DFT results

gas-phase reaction MoCp2 + Si(OH)2(OSiH3)2 → MoH(OSi(OH)(OSiH3)2)Cp2, second reactant: a molecular model of a geminal silanol; surface modeled: silica by ωB97X-D3(BJ) -> net atomic charge of Mo in the product from Hirshfeld population analysis 0.51 e